Computed values

Crystal  Symmetry  Theory  Remark  Orientationally averaged effective hole mass (harmonic average) [m_e]
Sc4S4TeSe  C2/m, no. 12  HISS+SOC  doubtful  0.372